DFT results

According to r2SCAN+rVV10, K2NiF4-type Cs2CdCl4 (I4/mmm) has a bulk modulus of 24 GPa.

According to r²SCAN, Ba3MgSi2 (Ibam) has a bulk modulus of 26 GPa.